DFT results

compound	case	theory	remark	d_min(S_ads-Hf_surf) [angstrom]	minimum H-bond length, adsorbate S-H···O (H···acceptor distance) [angstrom]	maximum change in S–H bond length upon adsorption [angstrom]
EtSH adsorbed on bare monoclinic HfO2(001)	associative (non-dissociative) adsorption at 0.95 nm⁻²	r2SCAN+rVV10	the surface is metastable, as it has a lower form; at best metastable, as a reacted form is lower in r2SCAN+rVV10	2.72	1.98	0.024